Computed values

monoclinic MgGa2GeO6 (C2/c, #15)
functional: PBEsol
volume: 11.8 Å³/atom

BaSrBiSbO6 (R3)
functional: HSE06
calculated widest gap near the Fermi level: 3.144 eV
calculated gap between filled and empty levels: 3.144 eV

ST12 germanium, substitutional selenium impurity (site 1 of 2), 1 in every 48 substituted
functional: r2SCAN+rVV10
calculated widest gap near the Fermi level: 0.488 eV
calculated gap between filled and empty levels: 0.000 eV

orthorhombic K2Pd3Se4(110) slab (Fmmm, #69), 8.2 Å thick film
functional: HISS
work function: 4.97 eV